Computed values

We ran HSE06 on CdPbI4 [P2/m] and found that its computed energy band gap is 2.85 eV.
When hexagonal Li3Sb is calculated with HSE06, the computed energy band gap is 0.95 eV. As measured, it has a band gap of 1.0 eV (hexagonal, n-type photocathode).
When PbSrGeSe4 [Ama2] is calculated with G0W0 with spin-orbit coupling, the computed energy band gap is 2.38 eV.
We ran r2SCAN+U on Ni3MgNa2O8 [R-3m] and found that its computed energy band gap is 1.70 eV.
When In2Zn3Se6 [R3] is calculated with HSE06, the computed energy band gap is 1.89 eV.
When LaPSeS3 [P21/c] is calculated with DD-r2SCANH with spin-orbit coupling, the computed energy band gap is 3.21 eV.
We ran HSE06 on ZnLi2GeO4 [Pc] and found that its computed energy band gap is 5.12 eV.
When HgAsO3 [P63/mcm] is calculated with G0W0 with spin-orbit coupling, the computed energy band gap is 3.42 eV.